{"compound": "wurtz-stannite AgCd2GaS4", "method": "DFT-r2SCAN", "mean CLTE (1000 K) [×10⁻⁶ K⁻¹]": 7.7, "mean CLTE (1300 K) [×10⁻⁶ K⁻¹]": 7.7}
{"compound": "AgInGeSe4", "space_group": "I-4", "system": "electrons", "method": "r²SCAN + spin-orbit coupling", "S at carrier concentration 1e+18 cm⁻³ and T = 600 K [uV/K]": -380, "S at carrier concentration 1e+19 cm⁻³ and T = 600 K [uV/K]": -194, "S at carrier concentration 1e+20 cm⁻³ and T = 600 K [uV/K]": -70}